Calculated properties

formula; symmetry; system; theory; remark; result
rutile GeO2; No. 136; germanium-vacancy-assisted migration of germanium-site tin, path: the lowest for long-range travel along one line, charge -4; DFT (PBEsol); not checked against measurements; migration energy ΔE_m 2.64 eV
diffusion of the pair of substitutional P and a vacancy on Ru sites along the Σ3 (112)[1-10] symmetric tilt grain boundary in CsCl-type RuAl; -; -; r2SCAN meta-GGA; "not checked against measurements; the defect's lowest form includes an antisite, and might come apart; a path might leave an antisite behind"; "[1-10] migration barrier 2.46 eV; [11-1] migration barrier 3.23 eV"
V2N; No. 162; diffusion of interstitial tin; optB86b-vdW on r2SCAN geometries; not checked against measurements; "migration energy in the (001) plane 2.28 eV; upper-bound activation energy for migration in three dimensions 3.19 eV; solution energy at the highest saddle point, relative to bulk Sn 9.40 eV"
RuTi; No. 221; lithium diffusion via vacancies, on Ru's site, paired with a vacancy of Ru; r2SCAN meta-GGA; "not checked against measurements; an upper bound; activation energies built on it missed their lab check"; "E_m (3D) 4.20 eV; E_saddle,max (solute hops) − E_min (solute–vacancy pair) 2.56 eV"
Ni2Si; No. 62; diffusion of interstitial vanadium, axes b < a < c; r2SCAN meta-GGA; not checked against measurements; "migration barrier E_m (∥ [010]) 1.28 eV; E_m (3D) 1.66 eV; solution energy at the highest saddle point, relative to bulk V 4.64 eV"
RuSi; No. 221; diffusion of interstitial iron; RPBE on r2SCAN geometries; not checked against measurements; "E_m (3D) 0.22 eV; solution energy at the highest saddle point, relative to bulk Fe 5.67 eV"
Pt; -; platinum-vacancy-assisted migration of platinum-site germanium, path: the lowest for long-range travel; RPBE; -; migration energy ΔE_m 0.75 eV
Nb; Im-3m; Hf migration by the vacancy mechanism, on Nb's site, paired with a vacancy of Nb; r2SCAN meta-GGA; not checked against measurements; "E_m (3D) 0.64 eV; E_saddle,max (solute hops) − E_min (solute–vacancy pair) 0.42 eV; solute–vacancy binding energy (positive = attractive) 0.35 eV"
ZrN; No. 225; diffusion of interstitial osmium; RPBE on r2SCAN geometries; not checked against measurements; "E_m (3D) 0.37 eV; solution energy at the highest saddle point, relative to bulk Os 9.91 eV; true interstitial energy above the ground-state configuration on a host lattice site 0.00 eV; interstitial migration energy E_m along a path that never takes a substitutional site 0.37 eV"
diffusion of the pair of substitutional Ti and a vacancy on Al sites along the coincidence interface of Al3Sc(111) with Ti-terminated TiN(111); -; matched at 1:4 surface cells, rotated by 0°, TiN strained by -3.4% and -3.4%; r2SCAN meta-GGA; "this method missed its lab check; an idealized interface; not relaxed in its magnetic state"; "[10-1] migration barrier 1.28 eV; [-12-1] migration barrier 1.28 eV; lowest activation energy for migration along the boundary minus that in the bulk 0.12 eV; migration barrier in the easiest direction minus the bulk's, plus the segregation energy 0.24 eV"
TiSi; No. 62; diffusion of interstitial germanium, axes b < c < a; optB86b-vdW on r2SCAN geometries; not checked against measurements; "migration barrier E_m (∥ [010]) 1.82 eV; E_m (3D) 2.09 eV; solution energy at the highest saddle point, relative to bulk Ge 5.92 eV; true interstitial energy above the ground-state configuration on a host lattice site 0.53 eV; interstitial migration energy E_m along a path that never takes a substitutional site 1.29 eV"
diffusion of the pair of substitutional Si and a vacancy on Al sites along the Σ5 (210)[001] symmetric tilt grain boundary in L12 Al3Sc; -; -; r2SCAN meta-GGA; not checked against measurements; "[001] migration barrier 1.24 eV; [1-20] migration barrier 1.24 eV; lowest activation energy for migration along the boundary minus that in the bulk 0.07 eV; migration barrier in the easiest direction minus the bulk's, plus the segregation energy -1.22 eV"
NbSi2; No. 180; zirconium diffusion via vacancies, on Nb's site, paired with a vacancy of Nb; r2SCAN meta-GGA; "not checked against measurements; an upper bound; activation energies built on it missed their lab check"; "migration barrier E_m (∥ [001]) 4.88 eV; upper-bound activation energy for migration in three dimensions 5.17 eV; E_saddle,max (solute hops) − E_min (solute–vacancy pair) 3.86 eV"
cubic Sc2O3; Ia-3; S migration by the interstitial mechanism, path: the lowest for long-range travel, charge +2; HSE06 hybrid DFT; not checked against measurements; migration energy ΔE_m 1.37 eV
IrAl; No. 221; lanthanum diffusion via vacancies, on Ir's site, paired with a vacancy of Ir; RPBE on r2SCAN geometries; "not checked against measurements; an upper bound; activation energies built on it missed their lab check"; "E_m (3D) 3.61 eV; E_saddle,max (solute hops) − E_min (solute–vacancy pair) 0.89 eV"
IrO2; P42/mnm; Re migration by the vacancy mechanism, on Ir's site, paired with a vacancy of Ir; optB86b-vdW on r2SCAN geometries; "not checked against measurements; a lower path may be missing; activation energies built on it missed their lab check"; "E_m (3D) 5.36 eV; E_saddle,max (solute hops) − E_min (solute–vacancy pair) 5.17 eV"
MoN; No. 62; rhenium diffusion via vacancies, on Mo's site, paired with a vacancy of Mo, axes b < c < a; r2SCAN meta-GGA; "not checked against measurements; the perfect host can distort, which makes this less sure; activation energies built on it missed their lab check"; "migration barrier E_m (∥ [100]) 2.71 eV; upper-bound activation energy for migration in three dimensions 3.19 eV; E_saddle,max (solute hops) − E_min (solute–vacancy pair) 2.37 eV"
diffusion of the pair of substitutional S and a vacancy on Cu sites in bulk θ-CuAl2; -; -; RPBE; "the same calculation in r2SCAN missed its lab check; the defect's lowest form includes an antisite, and might come apart; a path might leave an antisite behind"; activation barrier for migration 1.06 eV
Nb2N; No. 162; gallium diffusion via vacancies, on Nb's site, paired with a vacancy of Nb; r2SCAN meta-GGA; "not checked against measurements; activation energies built on it missed their lab check"; "migration energy in the (001) plane 3.20 eV; upper-bound activation energy for migration in three dimensions 3.64 eV; E_saddle,max (solute hops) − E_min (solute–vacancy pair) 0.54 eV"
cubic BAs; F-43m; Be migration by the interstitial mechanism, path: the lowest for long-range travel, charge +2; HSE06 hybrid DFT; not checked against measurements; "migration energy ΔE_m 1.30 eV; pressure derivative of the migration barrier, dE_m/dP 2.6 Å³; rate of change of the diffusion barrier with equibiaxial tensile strain in the (001) plane -36 meV/%; minimum strain derivative of the migration barrier over orientations, uniaxial stress along [110] (tensile strain positive) -27 meV/%; max. dE_m/dε over orientations (uniaxial stress ∥ [110], tensile ε > 0) -8 meV/%"
WSi2; No. 139; W_i center; DFT (PBEsol); "the same calculation in r2SCAN missed its lab check on diffusion in compounds; its lowest form is W on Si's site plus Si interstitial; a lower path may exist"; "E_m in the basal plane 1.50 eV; E_sp − E_unrec (⊥ c), saddle point minus unreconstructed defect 0.02 eV; migration energy along the c axis 2.71 eV; saddle-point energy relative to the unreconstructed defect, along c 1.22 eV"
Cu; Fm-3m; La migration by the vacancy mechanism, on Cu's site, paired with a vacancy of Cu; RPBE on r2SCAN geometries; not checked against measurements; "E_m (3D) 1.08 eV; E_saddle,max (solute hops) − E_min (solute–vacancy pair) 1.08 eV; solute–vacancy binding energy (positive = attractive) 1.11 eV"
diffusion of the pair of substitutional B and a vacancy on Si sites along the coincidence interface of tetragonal WSi2(110) with Ti-terminated TiN(111); -; matched at 4:9 surface cells, rotated by 0.2°, TiN strained by 1.2% and 0.4%; DFT (PBEsol); "the same calculation in r2SCAN missed its lab check; an idealized interface"; "[-111] migration barrier 2.47 eV; migration barrier in the plane, perpendicular to [-111] 2.47 eV; lowest activation energy for migration along the boundary minus that in the bulk 1.78 eV; migration barrier in the easiest direction minus the bulk's, plus the segregation energy 0.62 eV"
RhSi; Pnma; Si migration by the vacancy mechanism, self-diffusion, axes b < a < c; optB86b-vdW on r2SCAN geometries; "not checked against measurements; a lower path may be missing; activation energies built on it missed their lab check"; "migration barrier E_m (∥ [010]) 1.16 eV; upper-bound activation energy for migration in three dimensions 1.67 eV"
NbC; No. 225; titanium diffusion via vacancies, on Nb's site, paired with a vacancy of Nb; RPBE on r2SCAN geometries; "not checked against measurements; the ideal crystal is unstable in this method; activation energies built on it missed their lab check"; "E_m (3D) 4.82 eV; E_saddle,max (solute hops) − E_min (solute–vacancy pair) 4.18 eV"
GaP; -; diffusion of interstitial silver, path: the lowest for long-range travel, charge +1; HSE06 hybrid DFT; not checked against measurements; migration energy ΔE_m 0.38 eV
HfB2; No. 191; lanthanum diffusion via vacancies, on Hf's site, paired with a vacancy of Hf; optB86b-vdW on r2SCAN geometries; "not checked against measurements; activation energies built on it missed their lab check"; "migration energy in the (001) plane 6.17 eV; upper-bound activation energy for migration in three dimensions 9.61 eV; E_saddle,max (solute hops) − E_min (solute–vacancy pair) 3.46 eV"
rhombohedral LaAlO3; No. 167; diffusion of interstitial sulfur, path: the lowest for long-range travel along one line, charge +2; HSE06 hybrid DFT; "an unconfirmed saddle; not checked against measurements"; migration energy ΔE_m 1.92 eV
MoP; No. 187; indium diffusion via vacancies, on Mo's site, paired with a vacancy of Mo; r2SCAN meta-GGA; "not checked against measurements; a structure wasn't relaxed in its final electronic state; a saddle isn't fully relaxed; activation energies built on it missed their lab check"; "migration energy in the (001) plane 3.92 eV; upper-bound activation energy for migration in three dimensions 4.89 eV; E_saddle,max (solute hops) − E_min (solute–vacancy pair) 0.56 eV"
Ta; Im-3m; Y migration by the vacancy mechanism, on Ta's site, paired with a vacancy of Ta; optB86b-vdW on r2SCAN geometries; not checked against measurements; "E_m (3D) 1.03 eV; E_saddle,max (solute hops) − E_min (solute–vacancy pair) 0.19 eV"
Ni3Si; No. 221; diffusion of interstitial cadmium; RPBE on r2SCAN geometries; not checked against measurements; "E_m (3D) 1.75 eV; solution energy at the highest saddle point, relative to bulk Cd 6.50 eV"
TaN; No. 187; diffusion of interstitial tin; optB86b-vdW on r2SCAN geometries; "not checked against measurements; a lower path may be missing"; "migration energy in the (001) plane 4.27 eV; upper-bound activation energy for migration in three dimensions 4.84 eV; solution energy at the highest saddle point, relative to bulk Sn 18.81 eV; interstitial migration energy E_m along a path that never takes a substitutional site 2.56 eV"